First-principles data

Hartree-Fock run on trigonal Hf3ZrS2Se6 in P3m1, #156, bromine atom occupying a sulfur lattice site (site 1 of 2), 1 in 8 (remark: doubtful: the run may have ended in a false, metastable or unconverged electronic or spin state) finished: cell spin magnetic moment = 0.500 μ_B, max. atomic spin moment ms = 0.096 μ_B
r2SCAN run on monoclinic InGa2Al2P5 in Cm, #8, neutral phosphorus vacancy (next to 1 Al, 2 Ga and 1 In), 30-atom cell (remark: doubtful) finished: cell spin magnetic moment = 0.333 μ_B, max. atomic spin moment ms = 0.040 μ_B
r2SCAN run on K2SrBe2F8 in R-3m, Li substituting for Be, 1 in 8 finished: cell spin magnetic moment = 1 μ_B, max. atomic spin moment ms = 0.225 μ_B
mBJ run on pyrite-type magnesium dioxide, antimony atom occupying a magnesium lattice site, 1 in 16 finished: cell spin magnetic moment = 1 μ_B, max. atomic spin moment ms = 0.094 μ_B
HSE06 run on hexagonal thallium cobalt trichloride (TlCoCl3) in P6_3/mmc, #194, neutral oxygen interstitial, 30-atom cell finished: cell spin magnetic moment = 18 μ_B, max. atomic spin moment ms = 2.695 μ_B
PBEsol run on Cd2Zn4S3Se3 in P3m1, Sb substituting for S (site 1 of 3), 1 in 12 (remark: doubtful: the moment doesn't fit the electron count, so bands are partly filled on this k-mesh) finished: cell spin magnetic moment = 0.556 μ_B, max. atomic spin moment ms = 0.107 μ_B
r2SCAN+rVV10 run on rhombohedral LiFeTi2O6 in R3, #146, cadmium atom occupying a lithium lattice site, 1 in 4 (remark: not the ground state) finished: cell spin magnetic moment = 19 μ_B, max. atomic spin moment ms = 3.993 μ_B
LDA run on orthorhombic K2H2AlOF5 in Cmcm, #63, germanium atom occupying an aluminum lattice site, 1 in 4 finished: cell spin magnetic moment = 1 μ_B, max. atomic spin moment ms = 0.705 μ_B
PBEsol run on orthorhombic Y3O4Cl in Cmcm, #63, neutral chlorine vacancy, 32-atom cell finished: cell spin magnetic moment = 1 μ_B, max. atomic spin moment ms = 0.017 μ_B
rVV10 run on Ba2Bi2Se5 in P-3m1, As substituting for Se (next to 3 Bi), 1 in 20 (remark: doubtful: the moment doesn't fit the electron count, so bands are partly filled on this k-mesh) finished: cell spin magnetic moment = 0.778 μ_B, max. atomic spin moment ms = 0.277 μ_B
PBEsol+SOC run on cubic Y2O3 in Ia-3, Ta substituting for Y (site 1 of 2), 1 in 16 (remark: doubtful: the moment doesn't fit the electron count, so bands are partly filled on this k-mesh) finished: cell spin magnetic moment = 1.817 μ_B, max. atomic spin moment ms = 0.674 μ_B, maximum absolute local orbital moment = 0.066 μ_B
HSE06 run on TlSe-type InGaTe2, niobium atom occupying a gallium lattice site, 1 in 8 (remark: doubtful) finished: cell spin magnetic moment = 2 μ_B
r2SCAN+rVV10 run on mullite-type Bi2Fe4O9, nitrogen atom occupying an oxygen lattice site (site 3 of 4), 1 in 18 (remark: not the ground state) finished: cell spin magnetic moment = 37 μ_B, max. atomic spin moment ms = 4.072 μ_B
PBEsol run on orthorhombic MnFePt2Ni4 in Pmm2, #25, lead atom occupying a platinum lattice site (next to 4 Mn, 6 Ni and 2 Pt), 1 in 8 (remark: doubtful) finished: cell spin magnetic moment = 37.9 μ_B
r2SCAN run on V2Pt9Au in P4/mmm, neutral Pt vacancy (site 1 of 4), 24-atom cell (remark: doubtful) finished: cell spin magnetic moment = 3.555 μ_B
r2SCAN+rVV10 run on PtPdS4 in P21/c, I substituting for S (next to 2 Pd and 1 S), 6.25% I finished: cell spin magnetic moment = 1 μ_B, max. atomic spin moment ms = 0.411 μ_B
r2SCAN run on Cs2Fe2TeI7 in P1, middle pair (remark: not the ground state; doubtful: the run may have ended in a false, metastable or unconverged electronic or spin state) finished: cell spin magnetic moment = 20 μ_B, max. atomic spin moment ms = 3.691 μ_B
r2SCAN+rVV10 run on hexagonal Mo2SSe2Te in P-6m2, #187, phosphorus atom occupying a sulfur lattice site, 25% P (remark: doubtful) finished: cell spin magnetic moment = 0.101 μ_B, max. atomic spin moment ms = 0.035 μ_B
HSEsol run on trirutile WV2O6, gold atom occupying a tungsten lattice site, 1 in 4 finished: cell spin magnetic moment = 11 μ_B, max. atomic spin moment ms = 1.583 μ_B
LDA run on tetragonal MnRh2S4 in I4_1/amd, #141, nickel atom occupying a manganese lattice site, 1 in 4 finished: cell spin magnetic moment = 3 μ_B, max. atomic spin moment ms = 4.048 μ_B
PBEsol+SOC run on Mn2CoAl in F-43m, Au substituting for Al, 25% Au (remark: doubtful: the moment doesn't fit the electron count, so bands are partly filled on this k-mesh) finished: cell spin magnetic moment = 28.98 μ_B, max. atomic spin moment ms = 3.173 μ_B, maximum absolute local orbital moment = 0.050 μ_B
PBEsol run on monoclinic MgCd3Zn4O8 in Pm, #6, nitrogen atom occupying an oxygen lattice site (site 8 of 8), 1 in 16 finished: cell spin magnetic moment = 1 μ_B, max. atomic spin moment ms = 0.473 μ_B
PBEsol run on orthorhombic Hg4SSe3 in Pmn2_1, #31, phosphorus atom occupying a selenium lattice site (site 2 of 2), 1 in 12 (remark: doubtful) finished: cell spin magnetic moment = 0.417 μ_B, max. atomic spin moment ms = 0.051 μ_B
r2SCAN+rVV10 run on rhombohedral Co2CuAl2 in R-3m, #166, gallium atom occupying a cobalt lattice site, 1 in 14 (remark: doubtful) finished: cell spin magnetic moment = 19.61 μ_B
MGGAC run on trigonal CaH2CdO2Cl2 in P3m1, #156, neutral hydrogen vacancy (site 2 of 2), 32-atom cell finished: cell spin magnetic moment = 0.998 μ_B, max. atomic spin moment ms = 0.770 μ_B
r2SCAN run on tetragonal CsMg4As3 in P4/mmm, #123, neutral arsenic vacancy (8-fold site), 32-atom cell (remark: doubtful) finished: cell spin magnetic moment = 0.998 μ_B
PBEsol run on rhombohedral KBa2TlI6 in R3, #146, cesium atom occupying a barium lattice site (site 1 of 2), 1 in 8 finished: cell spin magnetic moment = 1 μ_B, max. atomic spin moment ms = 0.218 μ_B
HSE06 run on Ga2Al2P3Sb in P3m1, Ge substituting for Al (next to 3 P and 1 Sb), 12.5% Ge (remark: doubtful) finished: cell spin magnetic moment = 0.500 μ_B, max. atomic spin moment ms = 0.079 μ_B
DD-RSH-CAM run on beta-gallium mononitride, chromium atom occupying a gallium lattice site, 3.7% Cr finished: cell spin magnetic moment = 3 μ_B, max. atomic spin moment ms = 2.895 μ_B
r2SCAN run on trigonal In2GaAl3P6 in P3m1, #156, neutral phosphorus vacancy (site 1 of 6), 36-atom cell (remark: doubtful: the moment doesn't fit the electron count, so bands are partly filled on this k-mesh) finished: cell spin magnetic moment = 0.875 μ_B, max. atomic spin moment ms = 0.103 μ_B
PBEsol+U run on akimotoite (magnesium metasilicate), iron atom occupying a silicon lattice site, 25% Fe finished: cell spin magnetic moment = 4 μ_B, max. atomic spin moment ms = 3.573 μ_B
PBEsol run on hexagonal plutonium(III) chloride (PuCl3) in P6_3/m, #176, titanium atom occupying a plutonium lattice site, 1 in 6 finished: cell spin magnetic moment = 26 μ_B, max. atomic spin moment ms = 4.827 μ_B